With DFT (PBEsol), we obtain for a (010)-oriented surface of Pt5Pd4 in Immm, no. 71 (4.1 Å film) a density of states within about 0.2 eV of the Fermi level of 2.743 states/eV per atom.
With DFT (r2SCAN), we obtain for a (101)-oriented surface of BaFe2Si2 in I4/mmm, no. 139 (11.4 Å film) a density of states within about 0.2 eV of the Fermi level of 0.448 states/eV per atom, a spin polarisation near the Fermi level of 4.45 % and a largest spin moment on one atom of 2.354 μB.